DFT results

N impurity replacing O at the 180° DW on (010) in the polar o-phase (Pca2_1) of ZrO2, tetragonal mode preserved across the wall, polar layers in registry, charge state -1, defect at (0.25, 0.25, 0.25) in the nonpolar parent cell, 4-fold coordinated O site, one defect per 54 Å² of wall, wall motion with O remaining inside its cation tetrahedron by HSE06 on r2SCAN+rVV10 geometries (remark: not checked against measurements) => barrier for the same area of wall without the defect 0.041 eV
Mg impurity replacing Hf at the 180° DW on (010) in the polar o-phase (Pca2_1) of HfO2, same tetragonal distortion in both domains, no polar-layer offset, q = -2, defect at nonpolar parent coordinates (0, 0, 0), 53 Å² of DW per defect, DW motion without O leaving its cation tetrahedron by HSE06 on r2SCAN+rVV10 geometries (remark: not checked against measurements) => barrier for the same area of wall without the defect 0.254 eV
Sn replacing Zn at the 180° (21-30) DW in wurtzite-phase ZnO, IDB* structure, kink-kink separation 2.5 cells, kink-mediated wall motion using the existing kinks, defect charge state q = +2, areal density 1/(89 Å²) on the wall by HSE06 on r2SCAN+rVV10 geometries (remark: not checked against measurements) => barrier for the same area of wall without the defect 0.486 eV
Fe-for-Ti substitution complexed with V_O at a tetragonal PbTiO3 180° DW (wall plane (110)), a and b constrained to the SrTiO3 lattice, +1 charge state, sites at (0.5, 0.5, 0.5) and (0.5, 0.5, 0) in units of the non-polar reference cell, wall area per defect 91 Å² by r2SCAN on r2SCAN+rVV10 geometries (remark: not checked against measurements) => barrier for the same area of wall without the defect 0.353 eV